Computed values

CrMoB2 [Amm2, no. 38] by RPA@r2SCAN => ΔE_mix vs. Cmcm CrB and Cmcm MoB 27.99 meV atom⁻¹